r2SCAN+rVV10 with HSE06 band edges predicts that the AlGaN2(010) [wurtzite (10-10)]/CaH2(001) interface has a VBM of AlGaN2 relative to CaH2 of -0.648 eV and a CBM of AlGaN2 relative to CaH2 of -0.389 eV.
r2SCAN+rVV10 with HSE06 band edges predicts that the PbS(100)/CaSe(100) interface has a VBM of PbS relative to CaSe of 0.932 eV and a CBM of PbS relative to CaSe of -1.47 eV.